OH on MeCp-covered Rh(111) (MeCp coverage 1.9 nm⁻²), A = 1.57 nm²
functional: rev-vdW-DF2
d(O_ads–Rh_surf), shortest: 2.14 Å
O–H bond distance in the adsorbate: 0.98 Å

amorphous SiO2 with 4.1 F per nm², etch step (*O)SiF3 + CF3(g) → *O• + SiF3(CF3)(g) (CF3• breaking the last Si-O back bond, from the Si side; once the site has reacted with 1 HF), at a site where one Si atom starts bonded to F at 1.56, F at 1.56, F at 1.57, O at 1.60 Å, 1.45 nm² cell
functional: HSE06-D3(BJ)//r2SCAN+rVV10 with a ωB97M-V cluster correction
remark: r2SCAN+rVV10 missed its lab check on barriers; one patch of a glass that a learned potential made; one site of one small amorphous model; semilocal DFT tends to lower or remove radicals' barriers; the surface is metastable, as it has a lower form
intrinsic barrier from the adsorbed state: 2.85 eV
energy of the TS referenced to the separated reactants: 2.59 eV
transition-state energy relative to the adsorbed products: 0.30 eV
overall barrier height with desorption, max(Ej − Ei) for state j after state i: 2.88 eV

monoclinic WO₃ in P2₁/c, no. 14, cadmium-for-tungsten substitution (Cd_W)
functional: DD-RSH-CAM
remark: a further charge may be stable
q_min (lowest stable charge state): -4 e

the reaction SiH2I2* → SiH2I* + I* on Si-terminated PtSi(011) (axes b < a < c) precovered with 15.8 Si per nm², 1.58 nm² cell
functional: harmonic transition-state theory on RPBE//rev-vdW-DF2
remark: the search may have missed a lower arrangement of the layer; the reactant is unbound in this method, so this means little
base-10 logarithm of the forward reaction rate constant in s⁻¹ at 200 °C: 8.7
base-10 logarithm of the forward reaction rate constant in s⁻¹ at 300 °C: 9.3
base-10 logarithm of the forward reaction rate constant in s⁻¹ at 400 °C: 9.7

CH₂* on Al/Rh-terminated RhAl(110) precovered with 7.9 CH₃/nm², A = 1.01 nm²
functional: RPBE//rev-vdW-DF2
remark: the same calculation in rev-vdW-DF2 missed its lab check on clean surfaces
formation energy referenced to gas-phase CH₄ and H₂: 2.78 eV
change in E_ads with respect to the pristine surface (positive = less strongly bound): 1.07 eV

amorphous Si₃N₄ surface terminated with 4.3 NH₂ and 4.3 NH per nm², etch step (*N)2(*NH)SiF + HF(g) → (*N)(*NH)SiF2 + *NH (HF breaking the Si-N back bond (to *N)), Si site, starting coordination 1 F (1.61 Å) + 3 N (1.70, 1.78, 1.82 Å), rupture of the 1.78 Å bond, lateral cell area 1.16 nm²
functional: HSE06-D3(BJ)//r2SCAN+rVV10
remark: its edge-sharing tetrahedra may be unusually reactive; one patch of a glass that a learned potential made; one site of one small amorphous model; the surface is metastable, as it has a lower form
computed Eg of the thin slab with adsorbed products, surface states included: 4.59 eV

the aqueous cleavage of the Si-N bond of Si(OH)3-NH2 (a cluster model of silicon nitride) by H3PO4, 6 further explicit waters, etchant at 1 mol/L, associative path
functional: ωB97M-V/SMD//B3LYP-D4
remark: this method missed its lab check; the change with temperature is unreliable; ωB97M-V's Si-N barriers are far below those from measured etch rates
activation free energy at 80 °C (largest rise from the reactants or any earlier minimum): 26.7 kJ/mol
base-10 logarithm of the per-bond Eyring rate in s⁻¹ at 80 °C and an etchant concentration of 1 mol L⁻¹: 8.9
activation free energy at 160 °C (largest rise from the reactants or any earlier minimum): 33.0 kJ/mol
base-10 logarithm of the per-bond Eyring rate in s⁻¹ at 160 °C and an etchant concentration of 1 mol L⁻¹: 9.0

HBr adsorbed on fluorinated monoclinic ZrO₂(001) with 7.5 bridging F per nm², coverage 0.93 per nm², reacted: split into Br (on Zr) and H (on O), 1 Br-H bond opened
functional: r2SCAN+rVV10
remark: not checked against measurements; other products may be lower
reactive adsorption energy from the gas (negative if exothermic): -1.34 eV

cubic BN, pair made of the boron vacancy and a silicon-for-boron substitution (V_B–Si_B), charge state +1, Cs symmetry
functional: r²SCAN
remark: the ground state's spin is unsure
mean Si–N distance (defect Si to 4 N neighbours): 1.681 Å
net μ_spin: 3 μ_B

AlSb (F-43m) with Si on 6.25% of the Sb sites (1.1×10²¹ cm⁻³), periodic array of neutral dopants, at the undoped r2SCAN+rVV10 lattice, site symmetry -43m
functional: r²SCAN
remark: not checked against measurements
average Si nearest-neighbor distance: 2.461 Å
Si off-center displacement: 0.00 Å
mean nearest-neighbour distance at the substitution site in the pristine host: 2.667 Å

adsorbed SiH₂Cl₂ → adsorbed SiH₂Cl + adsorbed Cl on Co/Si-terminated CoSi(100) bearing 1.3 iPr-amd ligands per nm², 1.56 nm² cell, iPr-amd: N,N'-diisopropylacetamidinate
functional: r2SCAN+rVV10//rev-vdW-DF2
remark: not checked against measurements; it may split as it lands; the slab's lower magnetic state isn't used
ΔE of reaction with adsorbates at infinite separation: -0.44 eV

cubic OsAl in Pm3̄m, no. 221, free-standing (111) slab, 1.82 nm thick,, 21 atomic layers thick, Al-terminated top and bottom, current in the [101̄] direction at 300 K
functional: PBEsol + non-self-consistent spin-orbit coupling on rescaled r2SCAN geometries
remark: not checked against measurements
width-normalised Sharvin conductance GSh/W: 17.6 G₀/nm
G_ballistic/A: 0.751 ×10¹⁵ S/m²
ballistic G/A as a fraction of the bulk value: 0.601
electrical conductivity normalized to the bulk value for the same constant relaxation time: 0.332